Computed values

crystal, space group, theory, remark, result
Fe3IrSb8, No. 10, r²SCAN, -, formation energy -0.03 eV/atom
CaNpF6, No. 187, r2SCAN+rVV10, the magnetic order is undecided, net magnetic moment 0.38 μB/atom